## BeCd4S5 [I-4], +0.75% biaxial strain in the (001) plane
PBEsol results
hole mass (harmonic mean over directions): 0.398 m_e
energy relative to the unstrained cell: 0.430 meV/atom
mean in-plane stress, positive in tension: 0.484 GPa

## wurtzite ZnSe [P63mc], -1.5% uniaxial strain along [11-20]
SOGGA11 results
hole mass (harmonic mean over directions): 0.340 m_e
energy relative to the unstrained cell: 1.373 meV/atom
uniaxial stress, positive in tension: -1.005 GPa
expt.: unstrained ZnSe (phase not stated): hole mass = 0.6 m_e (300 K, zincblende and wurtzite not distinguished)

## tetragonal Hf2ZrSiO8 [P-42m, no. 111], on the lattice of Hf2ZrTiO8
r2SCAN results
remark: doubtful
hole mass (harmonic mean over directions): 3.349 m_e

## monoclinic C3H6CrN2O6 [P2_1/m, no. 11]
r2SCAN results
remark: doubtful
hole mass (harmonic mean over directions): 5.341 m_e

## trigonal LaLuO3 [P3m1, no. 156]
r2SCAN results
hole mass (harmonic mean over directions): 1.230 m_e

## monoclinic MgMnO2 [P2_1/m, no. 11]
PBEsol results
remark: doubtful
hole mass (harmonic mean over directions): 5.764 m_e

## tetragonal ZrGeO4 [P4/nbm, no. 125]
r2SCAN+D3(BJ) results
remark: doubtful
hole mass (harmonic mean over directions): 2.143 m_e

## Mg4ZnSe5 [R3m]
mTASK results
hole mass (harmonic mean over directions): 0.609 m_e

## ilmenite CdSnO3, +2.4% uniaxial strain along [1-100]
HSE06 results
remark: doubtful
hole mass (harmonic mean over directions): 2.413 m_e

## trigonal W2Mo2SeTe7 [P3m1, no. 156]
LDA results
hole mass (harmonic mean over directions): 1.505 m_e

## triclinic SrAsP2 [P-1, no. 2]
GLLB-SC results
hole mass (harmonic mean over directions): 0.550 m_e

## rhombohedral Rb2InBiBr6 [R3, no. 146]
LDA results
hole mass (harmonic mean over directions): 0.262 m_e

## RhC6N6H3 [P-31m], +2.4% biaxial strain in the (0001) plane
rVV10 results
remark: doubtful: it relaxed to a cell whose proportions differ from the given one's by over 8%
hole mass (harmonic mean over directions): 3.028 m_e
energy relative to the unstrained cell: 0.681 meV/atom
mean in-plane stress, positive in tension: 0.319 GPa

## monoclinic C24H28N2O4 [C2/c, no. 15], at 1 GPa
r2SCAN+rVV10 results
hole mass (harmonic mean over directions): 3.255 m_e

## trigonal ZrSn2S6 [P-31m, no. 162]
r2SCAN+rVV10 results
hole mass (harmonic mean over directions): 0.770 m_e

## ScGeBiTe4, free-standing 2D crystal, +3% biaxial strain in its plane
PBEsol results
hole mass (harmonic mean over directions): 0.533 m_e
energy relative to the unstrained cell: 11.76 meV/atom
mean in-plane stress, positive in tension: 2.814 N/m